Calculations on a surface Zr atom (bonded to 6 O, and to O of the adsorbate; 1.6 Å below the adsorbate-free surface's top heavy atom; one of 2 alike) beside the adsorbed product of the step O-H* + MoO2Cl2 → O-MoO2Cl* + HCl on hydroxylated (-111) face of monoclinic-phase ZrO2 bearing 4.5 bridging OH groups per square nanometer (coverage 0.75 per nm²) with r²SCAN+rVV10 (remark: the product may have lower forms) yield a Zr-O bond length (min) of 2.04 Å, a largest bonded Zr–O distance of 2.32 Å and a bond length between surface Zr and adsorbate O of 2.33 Å.